DFT results

HSE06 gives a regular Si atom (as a self-trapping site) near the interface of monoclinic HfO2(001) on amorphous SiO2 (0.6 Å into the amorphous SiO2 from interface 1, at a site bonded to 4 O) (remark: one site in one model; the carrier is trapped on other atoms nearby; this method missed its lab check) a transition level above valence band of monoclinic HfO2 (+2/0) of 1.14 eV, a transition level below conduction band of monoclinic HfO2 (+2/0) of 4.54 eV, a transition level above valence band of amorphous SiO2 (+2/0) of 1.68 eV and a transition level below conduction band of amorphous SiO2 (+2/0) of 5.79 eV.